Simulation summary

Within r²SCAN+rVV10, amorphous In95Ge5 oxide (remark: a learned potential made the glass; this method failed its lab check; its conductivities tend to be low) is found to have an Allen-Feldman thermal conductivity at 600 K of 0.890 W m⁻¹ K⁻¹.
Within r²SCAN+rVV10, amorphous 40ZnO-34.4SnO<sub>2</sub>-11.1In<sub>2</sub>O<sub>3</sub>-14.4WO<sub>3</sub> (mol%) (remark: a learned potential made the glass; this method failed its lab check; its conductivities tend to be low) is found to have an Allen-Feldman thermal conductivity at 600 K of 0.820 W m⁻¹ K⁻¹.
amorphous 54.3HfO<sub>2</sub>-30.9ZrO<sub>2</sub>-6.4Lu<sub>2</sub>O<sub>3</sub>-8.5TiO<sub>2</sub> (mol%) was studied in r²SCAN+rVV10 (remark: a learned potential made the glass; this method failed its lab check; its conductivities tend to be low), where its Allen-Feldman thermal conductivity at 100 K equals 0.410 W m⁻¹ K⁻¹, its Allen-Feldman thermal conductivity at 150 K equals 0.577 W m⁻¹ K⁻¹, its Allen-Feldman thermal conductivity at 200 K equals 0.705 W m⁻¹ K⁻¹, its Allen-Feldman thermal conductivity at 250 K equals 0.797 W m⁻¹ K⁻¹, its Allen-Feldman thermal conductivity at 400 K equals 0.946 W m⁻¹ K⁻¹ and its Allen-Feldman thermal conductivity at 500 K equals 0.992 W m⁻¹ K⁻¹.
amorphous Ta93Ti7 oxide was studied in r²SCAN+rVV10 (remark: a learned potential made the glass; this method failed its lab check; its conductivities tend to be low), where its Allen-Feldman thermal conductivity at 100 K equals 0.358 W m⁻¹ K⁻¹, its Allen-Feldman thermal conductivity at 150 K equals 0.478 W m⁻¹ K⁻¹, its Allen-Feldman thermal conductivity at 200 K equals 0.565 W m⁻¹ K⁻¹, its Allen-Feldman thermal conductivity at 250 K equals 0.628 W m⁻¹ K⁻¹, its Allen-Feldman thermal conductivity at 400 K equals 0.737 W m⁻¹ K⁻¹ and its Allen-Feldman thermal conductivity at 500 K equals 0.773 W m⁻¹ K⁻¹.
Within r²SCAN+rVV10, amorphous In65W18Ge11Si6 oxide (remark: a learned potential made the glass; this method failed its lab check; its conductivities tend to be low) is found to have an Allen-Feldman thermal conductivity at 600 K of 0.698 W m⁻¹ K⁻¹.
amorphous 78.6In<sub>2</sub>O<sub>3</sub>-10.7SiO<sub>2</sub>-10.7SnO<sub>2</sub> (mol%) was studied in r²SCAN+rVV10 (remark: a learned potential made the glass; this method failed its lab check; its conductivities tend to be low), where its Allen-Feldman thermal conductivity at 100 K equals 0.435 W m⁻¹ K⁻¹, its Allen-Feldman thermal conductivity at 150 K equals 0.567 W m⁻¹ K⁻¹, its Allen-Feldman thermal conductivity at 200 K equals 0.657 W m⁻¹ K⁻¹, its Allen-Feldman thermal conductivity at 250 K equals 0.718 W m⁻¹ K⁻¹, its Allen-Feldman thermal conductivity at 400 K equals 0.809 W m⁻¹ K⁻¹ and its Allen-Feldman thermal conductivity at 500 K equals 0.836 W m⁻¹ K⁻¹.
amorphous Al86La8Y6 oxynitride with 30% N was studied in r²SCAN+rVV10 (remark: a learned potential made the glass; this method failed its lab check; its conductivities tend to be low), where its Allen-Feldman thermal conductivity at 100 K equals 0.438 W m⁻¹ K⁻¹, its Allen-Feldman thermal conductivity at 150 K equals 0.694 W m⁻¹ K⁻¹, its Allen-Feldman thermal conductivity at 200 K equals 0.889 W m⁻¹ K⁻¹, its Allen-Feldman thermal conductivity at 250 K equals 1.03 W m⁻¹ K⁻¹, its Allen-Feldman thermal conductivity at 400 K equals 1.28 W m⁻¹ K⁻¹ and its Allen-Feldman thermal conductivity at 500 K equals 1.35 W m⁻¹ K⁻¹.
amorphous SiO<sub>0.181</sub>N<sub>1.213</sub> was studied in r²SCAN+rVV10 (remark: a learned potential made the glass; this method failed its lab check; its conductivities tend to be low), where its Allen-Feldman thermal conductivity at 100 K equals 0.490 W m⁻¹ K⁻¹, its Allen-Feldman thermal conductivity at 150 K equals 0.811 W m⁻¹ K⁻¹, its Allen-Feldman thermal conductivity at 200 K equals 1.07 W m⁻¹ K⁻¹, its Allen-Feldman thermal conductivity at 250 K equals 1.26 W m⁻¹ K⁻¹, its Allen-Feldman thermal conductivity at 400 K equals 1.60 W m⁻¹ K⁻¹ and its Allen-Feldman thermal conductivity at 500 K equals 1.73 W m⁻¹ K⁻¹.